First-principles data

- B4LaZr (No. 191): DFT-r2SCAN bulk modulus 176 GPa